First-principles data

| Formula | Space group | Functional | Result |
|---|---|---|---|
| tetragonal BaWO4(001) with an orthorhombic PbZrO3(001) overlayer | - | r2SCAN+rVV10 | ideal work of separation (W_sep) 1.34 J/m^2; smallest cross-interface atomic separation 2.30 angstrom; interface dipole (ID) 0.538 eV |
| (201)-oriented tetragonal Pm2YSi2 surface | P4/mbm | r2SCAN | surface energy per unit area 1.21 J/m^2 |
| cubic LiF(100) with a cubic Mo(100) overlayer | - | r2SCAN+rVV10 | smallest cross-interface atomic separation 2.51 angstrom; interface dipole (ID) 2.07 eV |
| monoclinic HgCdO2(11-1) with a cubic LaSe(100) overlayer | - | r2SCAN+rVV10 | smallest cross-interface atomic separation 2.08 angstrom; interface dipole (ID) -1.90 eV |